Computed values

1. CaLaCo$_4$Ge$_4$(101) in #123, 14.8 Å slab: r2SCAN+rVV10 (remark: doubtful: it includes the strain energy of another functional's geometry) surface energy 1.76 J/m^2